crystal	symmetry	case	method	remark	result	measured
LiRbSe	P4/nmm	-	TDDFT on the F centre (PBE0, in an embedded cluster)	-	TDDFT mean energy of the F-centre absorption band 2.39 eV; photon energy hν of the lowest F-centre band component (TDDFT) 2.251 eV; splitting of the F-center band components at the TD-DFT level 0.21 eV	-
pyrite-type MgTe2	Pa-3	-	HSE06 hybrid DFT	-	calculated band-gap energy 1.8 eV	-
YHf3N4	P63/mmc	interstitial F	r2SCAN meta-GGA	-	binding energy of a single interstitial F atom 2.43 eV; volume occupied by a single inserted F atom 11.0 Å3; change in the cell's net magnetic moment due to a single fluorine interstitial 0.00 μB	-
Al$_2$MoO$_6$	P4$_2$/mnm	Va$_\text{O}^{×}$	r2SCAN meta-GGA	-	ΔM$_{tot}$ per vacancy 1.85 μB	-
O$_2$PbY$_2$	I4/mmm	-	DFT (PBEsol)	-	cell volume per atom 20 Å³/atom	-
Ba$_2$O$_5$Y$_2$	Pbam	-	r2SCAN meta-GGA	-	magnetic moment per atom 0.0 μB/atom	-
Gd$_5$Li	Pmma	-	r2SCAN meta-GGA	-	modulus of elasticity in shear 15 GPa; Young's modulus 39 GPa	-
ScHf3N4	C2/m	(31-1) surface	r2SCAN meta-GGA	-	electron work function 1.9 eV	-
CdMo6Se8	R-3	(10-11) surface	r2SCAN meta-GGA	-	r2SCAN E$_{ads}$(CO$_2$, molecular) -0.36 eV	-
(301) AuTa$_2$ surface	P4$_2$/mnm	-	r2SCAN meta-GGA	-	electron work function 4.0 eV	-
BiIn$_2$Te$_3$	Immm	-	r2SCAN+rVV10	-	equilibrium crystal shape (ECS) elongation 1.06; Wulff shape flatness 1.04; mean specific surface energy of the Wulff polyhedron 0.385 J/m²; nanoparticle formation energy (size 5 nm) -0.214 eV atom⁻¹; sphericity of the equilibrium crystal shape 0.95	-
(331) Pt$_7$Ti surface	Fm-3m	-	r2SCAN meta-GGA	-	surface energy per unit area 2.0 J/m²	-
ZnC$_6$O$_3$NH$_{14}$Cl	P-1	-	r2SCAN+rVV10	-	calculated density 1.86 g/cc; formation energy with respect to competing phases 157 meV per atom; crystal binding energy relative to isolated atoms 4.12 eV atom⁻¹	-
NiAs-type AsTi	P6$_3$/mmc	-	r2SCAN meta-GGA	-	bulk elastic modulus 125 GPa	-
OTl$_2$	R-3m	-	optB86b-vdW	-	magnetic moment per atom 0.0 μB/atom	-
Zr4NbGa3	I4/mcm	(211) surface	r2SCAN meta-GGA	-	electron work function 3.4 eV	-
Ba$_3$CaNb$_2$O$_9$	P-3m1	Va$_\text{O}^{×}$	r2SCAN meta-GGA	-	ΔM$_{tot}$ per vacancy 0.00 μB	-
InS$_6$Sc$_3$	C2/c	-	r2SCAN meta-GGA	-	hydrogenic donor ionization energy E$_D$ 39.8 meV; a$_B$* of a hydrogen-like donor 8.6 Å; static dielectric constant for point-charge screening 20.4	-
MnO$_4$Rh$_2$	Fd-3m	-	HSE06 hybrid DFT	-	magnetic moment per atom 0.0 μB/atom	-
Mo$_4$O$_{24}$P$_5$	Cc	-	r2SCAN+U	-	bulk elastic modulus 52 GPa	-
AlS	Pnnm	-	r2SCAN meta-GGA	-	modulus of elasticity in shear 20 GPa; Young's modulus 52 GPa	-
Y2GaSbO7	Imma	-	r2SCAN meta-GGA	-	modulus of elasticity in shear 104 GPa; Young's modulus 265 GPa	-
MgRu$_5$V$_4$	P4/mmm	-	r2SCAN meta-GGA	the magnetic order is undecided	magnetic moment per atom 0.1 μB/atom	-
Ta4NiAl	P4/nbm	-	r2SCAN meta-GGA	-	modulus of elasticity in shear 105 GPa; Young's modulus 269 GPa	-
Ag$_2$BeGeS$_4$	I-4	-	G0W0 from r2SCAN (with r2SCAN's spin-orbit coupling added)	-	calculated G0W0+SOC direct band gap 2.77 eV; calculated energy difference between the lowest direct and fundamental quasiparticle gaps (G₀W₀ including spin–orbit coupling) 0.00 eV	-
CsF$_6$Sb	R-3	-	G0W0 from r2SCAN	-	one-shot GW band gap 10.50 eV	-
La$_2$MoO$_6$	I-42m	-	HSE06 hybrid DFT	-	magnetic moment per atom 0.0 μB/atom	-
Ir$_7$Ni$_3$	C2/m	-	r2SCAN meta-GGA	-	modulus of elasticity in shear 158 GPa; Young's modulus 405 GPa	-
Ba$_5$OS$_4$	I4	-	r2SCAN meta-GGA	-	calculated density 4.45 g/cc; formation energy with respect to competing phases 60 meV per atom; crystal binding energy relative to isolated atoms 4.91 eV atom⁻¹	-
B$_2$Hf$_2$Zn	P-6m2	-	r2SCAN meta-GGA	-	calculated density 10.70 g/cc; formation energy with respect to competing phases 110 meV per atom; crystal binding energy relative to isolated atoms 5.95 eV atom⁻¹; Fermi-level density of states 0.49 per eV per atom	-
B4 MgSe	-	-	G0W0 with spin-orbit coupling	-	calculated band-gap energy 4.5 eV	MgSe (zinc blende, F-43m): band gap 4.05 eV (300 K)
FeB-type LaSi	Pnma	-	r2SCAN meta-GGA	-	average energy of a set of vacancies 1.76 eV	-